First-principles data

With PBEsol, we obtain for Hf1 O4 V1 (Cmmm) (1/1 SL) a volume of 11.2 Å³/atom.
With PBEsol, we obtain for Co1 Ge1 Pd1 Si1 (Pm) a density of states within about 0.4 eV of the Fermi level of 0.378 states/eV per atom.
Calculations on germanium carbide (P-6m2) with rev-vdW-DF2 (remark: doubtful) yield a hole mass (harmonic mean over directions) of 0.521 m_e.
With SCAN, we obtain for an atomically thin sheet of zirconium disulfide (2L, θ = 180°, S aligned over a deeper S atom) an electron affinity of 5.33 eV.
Calculations on ordered Mo0.25W0.75 (R-3m) with r2SCAN yield a calculated band gap of 0.00 eV.
Calculations on ordered Sn0.5Ge0.5S0.25Se0.75 (Pm) (2/2 SL) with GLLB-SC yield a hole mass (harmonic mean over directions) of 0.342 m_e.
Calculations on tungsten sulfoselenide (P-3m1) (2/2 SL) with GFN1-xTB (tight binding) yield a mean electron mass of 0.68 m_e.
Calculations on rhombohedral antimony (R-3m) with PBE yield a density of 6.343 g/cm³, a mean distance to the nearest neighbour of 2.950 Å, a lattice constant a of 4.375 Å, a lattice constant c of 11.54 Å and a mean distance from Sb to its 3 nearest neighbours of 2.950 Å. Measurements on Sb (R-3m) find a density of 6.62 g/cm³ (trigonal, 293 K) and a = 4.31, c = 11.25 Å (rhombohedral).